Calculated properties

With HSE06 hybrid DFT, we obtain for the Cu_Al defect in AlAs (aluminum arsenide) a distance from the Cu atom to its nearest neighbour, As (charge -2) of 2.38 Å and a displacement of the Cu atom from the lattice site (charge -2) of 0.00 Å.
Calculations on the Cu_Al defect in CuAu-ordered Ga0.5Al0.5As [P-4m2, #115] (an ordered alloy) with HSE06 hybrid DFT (remark: this charge state isn't settled) yield a distance from the Cu atom to its nearest neighbour, As (charge +1) of 2.35 Å, a displacement of the Cu atom from the lattice site (charge +1) of 0.05 Å, a distance from the Cu atom to its nearest neighbour, As (charge 0) of 2.37 Å, a displacement of the Cu atom from the lattice site (charge 0) of 0.05 Å, a distance from the Cu atom to its nearest neighbour, As (charge -1) of 2.38 Å and a displacement of the Cu atom from the lattice site (charge -1) of 0.03 Å.
Calculations on Cu on Ga's site in zinc-blende GaAs [F-43m] with r2SCAN meta-GGA (remark: this charge state isn't settled) yield a distance from the Cu atom to its nearest neighbour, As (charge 0) of 2.34 Å and a displacement of the Cu atom from the lattice site (charge 0) of 0.01 Å.
Calculations on the Cu_i defect in α-arsenic telluride with r2SCAN+rVV10 (remark: this charge state isn't settled) yield a distance from the Cu atom to its nearest neighbour, As (charge +1) of 2.32 Å.